Computed values

BaPbHf₂O₆ [Pmm2, no. 25] / PBEsol / average electron effective mass 0.94 m0
ZrTe₂O₈ [P-3m1, no. 164] / PBE+D3(BJ) / average electron effective mass 0.59 m0